DFT results

crystal & symmetry & system & method & calculated band gap [eV] \\
\hline
monoclinic CdHgZnSe₃ (010) surface & No. 8 & film 8.4 angstroms in thickness & HSE06 & 1.98 \\
orthorhombic Mg₂YPd (001) surface & No. 63 & film 8.2 angstroms in thickness & PBEsol & 0.00 \\
hexagonal IrCu₃ (101̄0) surface & No. 194 & film 9.0 angstroms in thickness & HSE06 & 0.00 \\
AlTe & C2/m & - & rev-vdW-DF2 & 1.43 \\